A random distribution of zirconium vacancies in intermetallic Zr4Al3 in P6/mmm (starting from ferromagnetic order, with defects on 11% of zirconium positions, or 6.2 out of 100 sites in the crystal) was studied in DFT (PBEsol) (remark: many defects may have changed form on relaxing; relaxed without spin), where its shortest Al–Al distance equals 2.59 Å, its shortest Al–Zr distance equals 2.75 Å and its shortest Zr–Zr distance equals 2.49 Å.
Random substitution of aluminum by ruthenium in ruthenium monoaluminide in Pm-3m (starting from ferromagnetic order, with defects on 12% of aluminum positions, or 6.1 out of 100 sites in the crystal) was studied in DFT (PBEsol), where its shortest Al–Al distance equals 2.88 Å, its shortest Al–Ru distance equals 2.49 Å and its shortest Ru–Ru distance equals 2.51 Å.